DFT results

compound, symmetry, theory, remark, result
Ni2FeTi3(PO4)6, R3, r²SCAN+U, -, elastic constant (C11) 240 GPa; elastic constant (C12) 113 GPa; elastic constant (C13) 90.8 GPa; elastic constant (C33) 194 GPa; elastic constant (C44) 51.0 GPa; elastic constant (C14) -0.6 GPa
Zr10Ge7, P-31m, r2SCAN, -, states at the Fermi level per eV per atom of its element (Zr 4d) 0.67; states at the Fermi level per eV per atom of its element (Ge 4s) 0.004; states at the Fermi level per eV per atom of its element (Ge 4p) 0.092
barium holmium tantalate, Fm-3m, r2SCAN, -, electron effective mass 0.65 electron masses
CaIrCu, Imma, r2SCAN, "metallic, and in good metals electrons carry most of the heat", electronic thermal conductivity by Wiedemann Franz at 300 K 12 W/(m K); bulk over shear modulus 2.39; longitudinal sound speed 4.46 km/s; transverse sound speed 2.31 km/s; mean sound speed 2.59 km/s; Debye temperature 299 K; minimum lattice thermal conductivity 0.76 W/(m K)